monoclinic P21/c Hf₀.₅Zr₀.₅O₂ with 6.25% cation-site Ca doping and 3.12% of O sites vacant for charge compensation, stress-free, one quasi-random Hf15Zr15Ca2O62 cell / hybrid DFT (HSE06) (remark: not checked against measurements) / shortest edge of the pseudocubic cell: 5.152 Å / middle edge of the pseudocubic cell: 5.207 Å / longest edge of the pseudocubic cell: 5.321 Å
isolated S⁰–Tl⁰ atom pair, lowest electronic state found, head-on collision, by centre-of-mass energy / scalar-relativistic r2SCAN (remark: not checked against measurements) / distance of closest approach (at 300 eV): 0.848 Å / distance of closest approach (at 1000 eV): 0.609 Å / distance of closest approach (at 3000 eV): 0.4257 Å
gas-phase reaction SCl → S + Cl / ωB97M-V//PBE0-D3(BJ) (remark: not checked against measurements) / bond dissociation enthalpy at 298 K: 292.0 kJ/mol / Gibbs energy of reaction at 298 K and 1 bar: 263 kJ/mol / Gibbs energy of reaction at 500 K and 1 bar: 243 kJ/mol / Gibbs energy of reaction at 700 K and 1 bar: 222 kJ/mol
polar orthorhombic (Pca21) HfO2 with Dy on 6.25% of the cation sites and compensating vacancies on 1.56% of the O sites, stress-free, one quasi-random Hf30Dy2O63 cell, single domain, axis 1 the long one and 3 along the polarization as counted from fluorite / DFT (PBEsol) (remark: not checked against measurements) / piezoelectric constant d33: -2.1 pm/V / piezoelectric constant d31: -2.1 pm/V / piezoelectric constant d32: -2.1 pm/V / piezoelectric constant d15: -2.4 pm/V / piezoelectric constant d24: 7.6 pm/V / piezoelectric constant d33,f of a clamped film (along c): -3.45 pm/V
gas-phase reaction Si(CH3)2(N(CH3)2)2 + Si(OCH3)(OSiH3)3 → Si(CH3)2(N(CH3)2)(OSi(OSiH3)3) + N(CH3)3, second reactant: a molecular model of a methoxy group; surface modeled: silica / ωB97M-V//ωB97X-D3(BJ) / Eckart tunneling factor at the highest transition state (100 °C): 1.3 / Eckart tunneling factor at the highest transition state (200 °C): 1.2 / Eckart tunneling factor at the highest transition state (300 °C): 1.1 / Eckart tunneling factor at the highest transition state (400 °C): 1.1
Sb-substituted NiSi₂(111) (Si-terminated, one Si → Sb, site depth 1.4 Å) / rev-vdW-DF2 (remark: metastable, as the impurity lies lower away from the site) / height of Sb above the clean surface's top atoms: -1.35 Å / displacement of Sb from the lattice site: 0.09 Å / distance from Sb to the nearest Ni: 2.44 Å / distance from Sb to the nearest Si: 2.80 Å / Bader charge of Sb: 0.29 e / largest displacement of a host atom: 0.23 Å
α-Al2O3 (space group R-3c), Rh on Al's site, neutral, 1e20 defects/cm³, averaged over directions / r2SCAN + T-matrix and Boltzmann transport (remark: this method missed its lab check) / lattice thermal conductivity at 200 K: 52.7 W/(m K) / lattice thermal conductivity at 400 K: 23.0 W/(m K) / lattice thermal conductivity at 600 K: 15.4 W/(m K)
gas-phase dissociation SeHMe → SeMe + H / ωB97M-V//ωB97X-D3(BJ) (remark: not checked against measurements) / bond dissociation energy at 0 K: 3.12 eV